* MgCoB2O5 (P-1): r2SCAN+U cell volume per atom 9.6 Å³ per atom